| Crystal | Space group | Method | Remark | Energy of formation [eV per atom] |
|---|---|---|---|---|
| Au3Nb | P4/nmm, #129 | MACE-MPA-0 (machine-learned potential) | - | -0.03 |
| W4V | R-3m, #166 | HSE06 | doubtful: it includes the strain energy of another functional's geometry | -0.09 |
| PbSnZn2Mg2O8 | C2/m, #12 | r2SCAN | - | -1.93 |
| Ga2AlPAs2 | I-4m2, #119 | LDA | - | -0.41 |
| SnZrHf2Se8 | C2/m, #12 | rVV10 | - | -1.00 |
| WMoC2 | Pmm2 | r²SCAN+SOC | - | -0.21 |
| Pb3HgSe3Te | R3m | optB88-vdW | - | -0.42 |
| B5N4P | I-4, #82 | PBEsol | - | -0.82 |